First-principles data

magnesium mercury zinc selenide (MgHg2Zn2Se5) in I-4m2, no. 119 by LDA => cell volume per atom 25 Å³/atom